Computed values

r2SCAN ΔSCF on HSE06 geometries gives an N atom (bonded to 3 Si at 1.66 to 1.83 Å; 3.4 Å from the defect's centre; 2.5 Å into the amorphous Si3N4 from the interface) at an N vacancy (charge +1; 3.2 Å into the amorphous Si3N4 from the interface) in a stack of Si3N4-covered Si(001) (remark: atoms' shifts narrowly missed their lab check; one small model of the interface) a nitrogen 1s binding energy minus its average over the interior of the amorphous Si3N4 lacking the defect of 0.67 eV. PBEsol ΔSCF on r2SCAN+rVV10 geometries predicts that an N atom (in C12H31MoN4; bonded to C and Mo; one of 2 alike) of reacted Mo(NtBu)2(NMe2)2 (turned into C12H31MoN4 (with H from the slab, on O)) on Si(100)(2×1) with 0.5 ML OH and 0.5 ML H paired on each dimer, with OH confined to one side of the row (adsorbed at an areal density of 0.42/nm²) (remark: not checked against measurements; the surface is metastable, as it has a lower form; other products may be lower; less sure, as electrons probably drifted into a level that the hole pulls down) has a core-level N 1s binding-energy shift (relative to N bonded to C and Mo in gaseous Mo(NtBu)2(NMe2)2) of -0.47 eV. r2SCAN ΔSCF on r2SCAN+rVV10 geometries gives an N atom (bonded to 2 C and Zr, and to Ga of the surface; N-C 1.47 Å, N-Zr 2.35 Å, N-surface Ga 2.16 Å) of intact adsorbed ZrCp(NMe2)3 on amorphous InGaZnO4 bearing 6.9 OH groups per square nanometer (adsorbed at an areal density of 0.86/nm²) (remark: not checked against measurements; one small patch, and a learned potential made the glass; the surface is metastable, as it has a lower form; at best metastable, as a reacted form is lower) a N 1s core-level shift (CLS) vs. gas-phase CpZr(NMe2)3 N bonded to 2 C and Zr, mean of 3 alike atoms of 0.31 eV, an initial-state part of the N 1s shift (relative to N bonded to 2 C and Zr in gaseous ZrCp(NMe2)3, a mean over 3 such atoms) of 1.40 eV and a final-state (screening) part of the N 1s shift (relative to N bonded to 2 C and Zr in gaseous ZrCp(NMe2)3, a mean over 3 such atoms) of -1.09 eV. r2SCAN ΔSCF on r2SCAN+rVV10 geometries predicts that an N atom (bonded to 2 H and N) of intact adsorbed N2H4 on Ge(100)-p(2×2) (clean, buckled dimers) (adsorbed at an areal density of 0.78/nm²) (remark: not checked against measurements; less sure, as electrons probably drifted into a level that the hole pulls down) has a ΔBE(N 1s) vs. N bonded to 2 H and N in N2H4(g) of -0.61 eV and a ΔBE_final-state(N 1s) vs. N bonded to 2 H and N in N2H4(g) of -2.60 eV. PBEsol ΔSCF on r2SCAN geometries gives an N atom (bonded to 6 Ti at 2.09 to 2.17 Å; 2.9 Å from the defect's centre; 2.1 Å into the electrode from the electrode's outer plane against the amorphous HfO2) at O on N's site (in the electrode's outer plane against the amorphous HfO2) in a stack of junction of amorphous HfO2 and amorphous SiO2 between TiN(001) slabs with its oxygen content raised by 1.7 atoms per square nanometer (remark: atoms' shifts narrowly missed their lab check; one small model of the interface; the stack has a lower, rebuilt form) a N 1s BE shift vs. the same atom without the defect of 0.08 eV, a N 1s core-level shift in the initial-state approximation, with respect to the same atom in the absence of the defect of 0.06 eV and a contribution of final-state screening to the nitrogen 1s XPS shift compared with the same atom without the defect of 0.02 eV. PBEsol ΔSCF on r2SCAN geometries gives an Y–N defect pair (Y_Al–N_i) in aluminum nitride (charge -1, atom: N with 1 N at 1.49 Å, 2 Al at 1.76 to 1.87 Å and 1 Y at 2.19 Å, part of the defect) (remark: such values missed their lab check) a N 1s core-level shift relative to the perfect crystal of -0.80 eV. HSE06 ΔSCF predicts that an N atom (bonded to 2 Al at 1.80 to 1.81 Å and 1 Ga at 1.84 Å; 0.0 Å from the defect's centre; 0.9 Å into the Al0.25Ga0.75N from the interface at the N face (000-1) of Al0.25Ga0.75N) at an N dangling bond (backed by two Al and one Ga) (charge -1; 0.9 Å into the Al0.25Ga0.75N from the interface at the N face (000-1) of Al0.25Ga0.75N) in a stack of Si3N4/Al0.25Ga0.75N (polar faces) (remark: atoms' shifts narrowly missed their lab check; one small model of the interface) has a N 1s core-level shift relative to the mean binding energy inside defect-free Al0.25Ga0.75N of -1.96 eV. PBEsol ΔSCF on HSE06 geometries predicts that an N atom (bonded to 3 Si at 1.66 to 1.84 Å; 2.8 Å from the defect's centre; 0.9 Å into the amorphous Si3N4 from the interface) at an O vacancy (charge -2; 0.4 Å into the amorphous SiO2 from the interface) in a stack of layer of SiO2 on top of Si3N4 (remark: atoms' shifts narrowly missed their lab check; one small model of the interface; the carrier is trapped on other atoms nearby) has a N 1s BE shift vs. the same atom without the defect of -2.50 eV, a N 1s core-level shift in the initial-state approximation, with respect to the same atom in the absence of the defect of -2.31 eV and a contribution of final-state screening to the nitrogen 1s XPS shift compared with the same atom without the defect of -0.19 eV. HSE06 ΔSCF on r2SCAN+rVV10 geometries predicts that an N atom (in C8H24N4Ta; bonded to 2 C and Ta, and to In of the surface) of the adsorbed product of the step O-H* + Ta(NMe2)5 → O-Ta(NMe2)4* + HNMe2 on bixbyite-phase In2O3(111) after hydroxylation, with 3.4 OH/nm² in bridging positions (adsorbed at an areal density of 0.56/nm²) (remark: not checked against measurements; the product may have lower forms) has a N 1s BE shift, ref. N bonded to 2 C and Ta in gaseous Ta(NMe2)5, averaged over 5 such atoms of -0.60 eV. HSE06 ΔSCF on r2SCAN+rVV10 geometries gives an N atom (in C6H17HfN2S; bonded to 2 C and Hf; one of 2 alike) of the adsorbed product of the step O-Hf(NEtMe)3* + H2S → O-Hf(NEtMe)2(SH)* + HNEtMe (earlier: Hf(NEtMe)4 binds at O-H and loses NEtMe as HNEtMe) on hydroxylated α-cristobalite SiO2(101) (single silanols, 4.9 OH/nm²) (adsorbed at an areal density of 0.61/nm²) (remark: not checked against measurements; the product may have lower forms) a N 1s CLS (reference: N bound to 2 C and 1 Hf in gas-phase TEMAHf) of -0.01 eV. r2SCAN ΔSCF on r2SCAN+rVV10 geometries gives an N atom (in C2H6N; bonded to 2 C, and to 2 Co of the surface) of the adsorbed product of the step Ti(NMe2)4 → Ti(NMe2)3* + NMe2* on pristine cobalt (0001) substrate (adsorbed at an areal density of 1.19/nm²) (remark: not checked against measurements; the product may have lower forms) a N 1s binding energy shift with respect to N bound to 2 C and one Ti in gas-phase TDMAT (work function of the adsorbate-free surface added) of 0.15 eV, an initial-state part of the N 1s shift (relative to N bonded to 2 C and Ti in gaseous Ti(NMe2)4, after adding the adsorbate-free surface's work function) of 2.49 eV and a final-state (screening) part of the N 1s shift (relative to N bonded to 2 C and Ti in gaseous Ti(NMe2)4, after adding the adsorbate-free surface's work function) of -2.34 eV. PBEsol ΔSCF on r2SCAN+rVV10 geometries predicts that an N atom (in H8NSi3; bonded to 3 Si) of the adsorbed product of the step N-H* + SiH3(NSi2H6) → N-SiH2(NSi2H6)* + H2 on β-Si3N4(0001) surface with 6.0 NH2 and 6.0 NH groups per nm² (adsorbed at an areal density of 0.67/nm²) (remark: not checked against measurements; the product may have lower forms) has a N 1s core-level shift with respect to N bound to 3 Si atoms in gaseous SiH3(NSi2H6) of -1.66 eV.